* Sb2CuCS2 in P3m1: DFT-r2SCAN density 5.454 g/cm³, mean distance to the nearest neighbour 2.352 Å, lattice constant a 3.608 Å, lattice constant c 10.35 Å, mean distance from the Sb site to its first shell of neighbours 2.566 Å
* TiTe2 in Cmce: r2SCAN+rVV10 density 5.912 g/cm³, mean distance to the nearest neighbour 2.769 Å, lattice constant a 3.788 Å, lattice constant b 6.514 Å, lattice constant c 13.80 Å, mean distance from the Ti site to its 6 nearest neighbours 2.770 Å; vs lab value: TiTe2 (P-3m1): density 6.24 g/cm³
* Sc2CI2 in P-3m1: r2SCAN+D3(BJ) density 5.108 g/cm³, mean distance to the nearest neighbour 2.622 Å, lattice constant a 3.650 Å, lattice constant c 10.02 Å, mean distance from the Sc site to its 3 nearest neighbours 2.416 Å
* Hf3Pt2CoAl3 in P-62m: DFT-r2SCAN density 11.80 g/cm³, mean distance to the nearest neighbour 2.622 Å, lattice constant a 7.089 Å, lattice constant c 3.446 Å, mean distance from the Co site to its 6 nearest neighbours 2.451 Å
* HfZrTi4Mo2C6 in Pm: DFT-r2SCAN density 7.049 g/cm³, mean distance to the nearest neighbour 2.159 Å, lattice constant a 5.404 Å, lattice constant b 3.120 Å, lattice constant c 10.29 Å, β of the conventional cell 100.1 °
* Sc3SnC2 in P63/mmc: DFT-r2SCAN density 4.617 g/cm³, mean distance to the nearest neighbour 2.429 Å, lattice constant a 3.330 Å, lattice constant c 20.79 Å, mean distance from the C site to its 6 nearest neighbours 2.312 Å
* Co7Cu in Fm-3m: DFT-PBEsol density 9.453 g/cm³, mean distance to the nearest neighbour 2.454 Å, lattice constant a 6.942 Å, mean distance from the Co site to its 12 nearest neighbours 2.454 Å
* Ag4Cd5Al in P4/mmm: DFT-r2SCAN density 8.956 g/cm³, mean distance to the nearest neighbour 2.948 Å, lattice constant a 3.082 Å, lattice constant c 19.92 Å, mean distance from the Cd site to its 12 nearest neighbours 2.996 Å
* C5H6N2S4 in P-1, at 6 GPa: r2SCAN+D3(BJ) density 2.154 g/cm³, mean distance to the nearest neighbour 1.260 Å, mean distance from the S site to its first shell of neighbours 1.602 Å
* TaGe2 in Pnma: DFT-r2SCAN density 10.73 g/cm³, mean distance to the nearest neighbour 2.628 Å, lattice constant a 6.490 Å, lattice constant b 3.480 Å, lattice constant c 8.944 Å, mean distance from the Ta site to its 9 nearest neighbours 2.747 Å; vs lab value: TaGe2 (CrSi2 type, P6222): density 11.28 g/cm³ (pycnometric)
* Lu2Sc6SbAs7 in Imm2: DFT-r2SCAN density 6.025 g/cm³, mean distance to the nearest neighbour 2.751 Å, lattice constant a 7.917 Å, lattice constant b 11.16 Å, lattice constant c 7.901 Å, mean distance from the Lu site to its 6 nearest neighbours 2.828 Å
* Hf6ZnBi2 in P-62m: DFT-r2SCAN density 13.13 g/cm³, mean distance to the nearest neighbour 2.845 Å, lattice constant a 7.665 Å, lattice constant c 3.865 Å, mean distance from the Hf site to its first shell of neighbours 3.156 Å